Simulation summary

AlN (aluminum nitride), Pd-on-Al substitution, charge +2, spin 1/2, about Cs symmetry, nucleus: N with 3 Al at 1.90 to 1.95 Å and 1 Pd at 1.98 Å, 1.98 Å from the atom with the most spin, mean of 2 alike by HSE06 hybrid DFT -> ¹⁴N Fermi contact hyperfine constant 12.4 MHz, ¹⁴N dipolar HFCC A_dip (A∥ = A_iso + 2A_dip) 14.0 MHz, e²Qq/h (¹⁴N) 4.03 MHz, nuclear quadrupole coupling asymmetry η 0.24, net unpaired spin inside the atomic Voronoi polyhedron 0.257 electrons, s-orbital spin population in the atom's PAW sphere 0.007 electrons